Calculated properties

| Compound | Space group | Method | Remark | Alloy formation enthalpy from the Fm-3m parent compounds BaO and BaSe [meV atom⁻¹] |
|---|---|---|---|---|
| cubic Ba4Se3O | Pm-3m | DFT-PBEsol | doubtful: the cell and its end members may not have kept one structure | 197.2 |
| cubic Ba4SeO3 | Pm-3m | DFT-PBEsol | doubtful: the cell and its end members may not have kept one structure | 291.8 |